DFT results

Task: estimate the DFT-r2SCAN result for (10$\bar{1}$1) cleavage of TaN (tantalum nitride) in P$\bar{6}$2m, no. 189 (ε-phase structure, cleaved between atomic planes 0.53 Å apart, N-terminated on both faces) (remark: r2SCAN probably overstates the clean faces' magnetism).
Answer: max. atomic magnetic moment (rigid opening displacement δ = 1.4 Å) 0.14 μB, max. atomic magnetic moment (rigid opening displacement δ = 1.9 Å) 0.17 μB, max. atomic magnetic moment (rigid opening displacement δ = 2.6 Å) 0.12 μB, max. atomic magnetic moment (rigid opening displacement δ = 3.6 Å) 0.11 μB and largest site magnetic moment with the two halves moved rigidly far apart 0.12 μB

Task: estimate the DFT-r2SCAN result for (100) cleavage of BeSe (beryllium selenide) in F$\bar{4}$3m, no. 216 (cleaved between atomic layers 1.29 Å apart, one surface Se-terminated and the other Be-terminated) (remark: may depend on the slab's thickness).
Answer: largest site magnetic moment with the two halves moved rigidly far apart 0.25 μB

Task: estimate the DFT-r2SCAN result for cleavage through a sheet of Ru on Rh sites in the (111) plane of Rh in Fm-3m (4.0 Ru per nm² or 1 per 4 primitive cells of the plane, neutral cell, cut between atomic planes 2.19 Å apart) (remark: may be of another magnetic state; r2SCAN probably overstates the clean faces' magnetism).
Answer: max. atomic magnetic moment (rigid opening displacement δ = 0.9 Å) 0.67 μB, max. atomic magnetic moment (rigid opening displacement δ = 1.4 Å) 0.89 μB, max. atomic magnetic moment (rigid opening displacement δ = 2.2 Å) 0.95 μB and largest site magnetic moment with the two halves moved rigidly far apart 0.88 μB

Q: What does RPBE on rescaled r²SCAN geometries give for an isolated [110] nanowire with a diameter of 0.8 nm, made of HfN (hafnium nitride) in Fm$\bar{3}$m, no. 225 (wire stoichiometry Hf$_{7}$N$_{7}$, 14 atoms in the 1D unit cell) (remark: another spin state competes)?
A: The maximum atomic magnetic moment is 0.42 μB, the lowest signed atom-resolved magnetic moment (positive along the largest moment) is -0.22 μB and the sum of local magnetic moments per 14-atom cell is 0.27 μB.